DFT results

Q: What does DFT (r2SCAN) give for Ba4Cu3Ag3 (space group P21/m) (2 + 2 superlattice)?
A: The mean nearest-neighbour (NN) distance of copper for a coordination number of 3 is 2.868 Å and the mean nearest-neighbour (NN) distance of silver for a coordination number of 3 is 2.954 Å.